tetragonal HfZrAg3 (space group P4/nmm)
functional: r²SCAN
Drude plasma frequency: 3.05 eV
rms band velocity at the Fermi level: 4.94 ×10⁵ m/s
bulk resistivity × electron mean free path: 26.9 ×10⁻¹⁶ Ω m²
minimum plasma frequency: 1.92 eV
maximum plasma frequency: 3.48 eV
ρλ along the most favorable axis: 20.5 ×10⁻¹⁶ Ω m²

cubic Sr3BiP (space group Pm-3m)
functional: r2SCAN+rVV10
distance to the convex hull: 116 meV per atom
cohesion energy: 3.49 eV atom⁻¹
calculated density: 4.44 g/cm^3
formation energy E_f calculated with spin–orbit coupling (SOC): -1.091 eV atom⁻¹

orthorhombic CrUS3 (space group Pnma)
functional: r²SCAN
DOS(EF) (with SOC): 0.56 per eV per atom

orthorhombic Rb2GaB5O10·4H2O (space group C2221)
functional: r²SCAN
pressure derivative of the band gap: 106 meV/GPa
calculated ∂Eg/∂(ln V): -3.45 eV
calculated hydrostatic deformation potential of the lowest direct gap (dE/d ln V): -3.45 eV
B: 32.6 GPa

hexagonal Hf2Mn12P7 (space group P-6)
functional: r²SCAN
bulk modulus B: 103 GPa

cubic TiNbMnFe (space group F-43m)
functional: r²SCAN
reflectance at 450 nm: 63 %
reflectance at 550 nm: 62 %
reflectance at 633 nm: 59 %
reflectance at 650 nm: 59 %

orthorhombic Tb3O2(SeO3)2Cl (space group Pnma)
functional: r²SCAN
O 2p PDOS per atom integrated over occupied states: 4.9
occupied O 2p band center relative to the valence band maximum: -2.46 eV

Tl3WO7 (space group Cmcm)
functional: r²SCAN
cell volume per atom: 14 A^3/atom

trigonal SrLaPt2Zn2 (space group P-3m1)
functional: r²SCAN
bulk modulus B: 71 GPa

CrMnCoGe (space group F-43m)
functional: r²SCAN
Js: 0.46 T
electron spin polarisation at εF: 100 %

hexagonal Ca2LaSi6 (space group P6/mmm)
functional: r²SCAN
Drude plasma frequency: 5.16 eV
rms band velocity at the Fermi level: 6.51 ×10⁵ m/s
bulk resistivity × electron mean free path: 12.9 ×10⁻¹⁶ Ω m²
minimum plasma frequency: 3.30 eV
maximum plasma frequency: 5.87 eV
ρλ along the most favorable axis: 10.2 ×10⁻¹⁶ Ω m²

tetragonal Th2Zn (space group I4/mcm)
functional: r²SCAN
unscreened intraband plasma energy: 4.31 eV
lowest principal unscreened plasma frequency: 3.88 eV
lowest plasmon energy ħω_pl: 13.62 eV
−ε′/ε″ (633 nm): 0.83
solar absorptance at zero transmittance: 24 %
VLT (10 nm film): 14 %

tetragonal TiPd6Sb (space group P4/mmm)
functional: r²SCAN
bulk modulus B: 177 GPa

In2TeO6 (space group P42/mnm)
functional: r2SCAN shifted to the HSE06 gap
calculated absorption onset relative to the band gap: 0.78 eV
threshold energy for direct absorption of 10 per micrometer: 4.39 eV
direct optical absorption coefficient α at λ = 589 nm: 0.00 per μm
ideal PCE at 0.5 μm absorber thickness (direct transitions only): 2.1 %

orthorhombic Ca3IrSi3 (space group Cmcm)
functional: r²SCAN
Ir 5d PDOS per atom integrated over occupied states: 8.3
centre of gravity of the occupied Ir 5d states with respect to the Fermi energy: -2.73 eV
Si 3p PDOS per atom integrated over occupied states: 3.5
centre of gravity of the occupied Si 3p states with respect to the Fermi energy: -2.72 eV

triclinic AgV2O6 (space group P-1)
functional: r²SCAN
K/G: 2.15
longitudinal speed of sound: 5.71 km/s
S-wave velocity VS: 3.06 km/s
average elastic wave velocity vm: 3.42 km/s
Debye characteristic temperature: 450 K
minimum lattice thermal conductivity κ_min: 1.3 W/m-K

Sc2WRu5B2 (space group P4/mbm)
functional: r²SCAN
shear modulus of elasticity: 124 GPa
elastic modulus (E): 319 GPa
Poisson's ratio: 0.29
calculated density: 9.95 g/cm^3
B: 254 GPa
universal anisotropy index A^U: 0.07

tetragonal Ba4LaIn5 (space group P4/mmm)
functional: r²SCAN
heat of formation: -0.5 eV atom⁻¹

monoclinic Ca2Pd2In (space group C2/c)
functional: r²SCAN
heat of formation: -0.8 eV atom⁻¹

orthorhombic FrMnAlF6 (space group Imma)
functional: r2SCAN+U
NN Al–F separation: 1.80 Å
NN Mn–F separation: 2.08 Å
NN Fr–F separation: 3.08 Å

monoclinic Ca2PuO5 (space group C2/c)
functional: r2SCAN+U
NN Pu–O separation: 1.98 Å
NN Ca–O separation: 2.27 Å

triclinic C7H17EuO11 (space group P-1)
functional: r2SCAN+rVV10
heat of formation: -1.0 eV atom⁻¹

SrCa11 (space group P6/mmm)
functional: r²SCAN
m(Sr): -0.16 μ_B

Fr5Rb3H8 (space group R-3m)
functional: r2SCAN+rVV10
NN Rb–H separation: 3.03 Å
NN Fr–H separation: 3.12 Å